Computed values

TiIrCo₂ (P4/mmm, no. 123) was studied in PBEsol, where its phonon-limited resistivity at 300 K equals 15.9 μΩ cm. WRuNi2 (I-4m2) was studied in PBEsol, where its phonon-limited resistivity at 300 K equals 20.4 μΩ cm. Within rev-vdW-DF2, BaYSe₂F (P4/mmm, no. 123) (-2% biaxial strain in the (001) plane) is found to have an energy relative to the unstrained cell of 10.76 meV/atom and a mean in-plane stress, positive in tension of -3.294 GPa. ZrMo₂B₂ (I4/mmm, no. 139) was studied in HSE06, where its density of states within about 0.2 eV of the Fermi level equals 0.269 states/eV per atom.